Computed values

At the DFT (r2SCAN) level, famatinite-type AlAs4Ga3 shows a volumetric mass density of 4.88 g/cm^3, an energy above the convex hull of competing phases of 3 meV/atom and a cohesion energy of 3.43 eV per atom. At the hybrid DFT (HSE06) level, CdBeTe2 [I-42d] shows a p-type Fermi surface complexity factor calculated with the HSE06 hybrid functional of 1.2, a HSE06 hole effective mass along the lightest direction of 0.46 m_0, a largest principal hole effective mass (HSE06) of 0.51 m_0, a minimum same-k energy spacing between the topmost valence band and the next near the valence band maximum in HSE06 of 0.00 eV, an assured hole complexity factor calculated with the HSE06 hybrid functional of 1.2 and an assured HSE06 hole DOS effective mass of 0.57 m_0. According to r²SCAN+rVV10, Zn2Ge2Te5 [P-3m1] has a V/N of 28.6 A^3/atom. According to r²SCAN+rVV10, Rb2Sb2Si [#72] has a V/N of 38.5 A^3/atom. According to DFT (r2SCAN), the (0001) beta-hafnium nitride bromide surface has an IP of 6.52 eV. According to r²SCAN+U, Bi2NiO6 [#162] has a V/N of 12.6 A^3/atom. According to r²SCAN+D4, the (10-2) surface of TaSe3 [P21/m] has a WF of 5.31 eV. According to r²SCAN+rVV10, yttrium(III) telluride (Y2Te3) [#12] has a volumetric mass density of 5.32 g/cm^3, a cohesion energy of 4.84 eV per atom and a D(EF) of 0.034 per eV per atom.